DFT results

We ran r²SCAN molecular dynamics on one impact of a neutral 15 eV He atom on clean W(100) surface (incident along the normal, on a line that passes 0.70 Å from W at the top and 1.64 Å from W 1.5 Å below the top, slab at 0 K, depths below the host's highest atom, negative above it) (remark: one trajectory, not a mean) and found that its projectile depth d(t = 0.5 fs) is -3.42 Å, its projectile depth d(t = 2.9 fs) is -2.77 Å, its projectile depth d(t = 5.3 fs) is -2.12 Å, its projectile depth d(t = 7.8 fs) is -1.47 Å, its projectile depth d(t = 10.6 fs) is -0.89 Å and its projectile depth d(t = 11.1 fs) is -0.83 Å.

We ran r²SCAN molecular dynamics on one impact of a neutral 5 eV Ar atom on (0001) surface of graphite (incident at 45° from the normal, on a line that passes 1.42 Å from C at the top and 0.43 Å from C at the top, slab at 0 K, depths below the host's highest atom, negative above it) (remark: one trajectory, not a mean) and found that its projectile depth d(t = 98.8 fs) is -2.54 Å, its projectile depth d(t = 117 fs) is -2.87 Å, its projectile depth d(t = 135.2 fs) is -3.22 Å, its projectile depth d(t = 153.3 fs) is -3.56 Å and its projectile depth d(t = 171.5 fs) is -3.90 Å.

When one impact of a neutral 5 eV H atom on Br/Si(100)-(2×1) (two Br per dimer, one on each atom) (incident along the normal, aimed at a point 0.1 Å from the highest Si atom, on a line that passes 0.77 Å from Br 2.1 Å above the top and 0.10 Å from Si at the top, slab at 0 K, depths below the host's highest atom, negative above it) is calculated with r²SCAN molecular dynamics (remark: one trajectory, not a mean), the projectile depth d(t = 0.3 fs) is -5.16 Å, the projectile depth d(t = 2.3 fs) is -4.53 Å, the projectile depth d(t = 4.4 fs) is -3.90 Å, the projectile depth d(t = 6.4 fs) is -3.27 Å, the projectile depth d(t = 8.9 fs) is -2.71 Å and the projectile depth d(t = 11.1 fs) is -2.50 Å.

When one impact of a neutral 4 eV Xe atom on clean Pt(111) surface (incident at 45° from the normal, on a line that passes 1.09 Å from Pt at the top and 1.00 Å from Pt at the top, slab at 0 K, depths below the host's highest atom, negative above it) is calculated with r²SCAN molecular dynamics (remark: one trajectory, not a mean), the projectile depth d(t = 148.6 fs) is -2.06 Å, the projectile depth d(t = 178.6 fs) is -2.16 Å, the projectile depth d(t = 214.6 fs) is -2.52 Å, the projectile depth d(t = 250.6 fs) is -2.94 Å, the projectile depth d(t = 322.6 fs) is -3.80 Å and the projectile depth d(t = 358.6 fs) is -4.23 Å.